First-principles data

r²SCAN gives a neutral missing sulfur atom (next to 2 Ge and 1 Sn) in a sheet of Sn2GeS2Se4 (27-atom cell) (remark: doubtful) an electron affinity of 5.01 eV.
r²SCAN predicts that CuLi2TeS3I (Cm, monoclinic) (remark: doubtful: it includes the strain energy of another functional's geometry) has a formation energy of -0.69 eV/atom.
PBE+D3(BJ) predicts that an ultrathin sheet of ordered In0.5Ga0.5Se (P3m1, trigonal) (4 layers) has a calculated smallest direct gap of 0.708 eV.
MS2 gives TiHf2CN2 (P3m1, trigonal) a density of states within about 0.4 eV of the Fermi level of 0.281 states/eV per atom.